Computed values

| Crystal | Symmetry | System | Theory | Density of states within about 0.2 eV of the Fermi level [states/eV per atom] |
|---|---|---|---|---|
| hafnium titanium silicide (HfTiSi) | Cmcm | (001) surface plane, 10.7 Å film | DFT-LDA | 1.205 |
| Au2AgPd intermetallic | P-6m2 | (11-20) surface plane, 8.7 Å film | r2SCAN meta-GGA | 0.487 |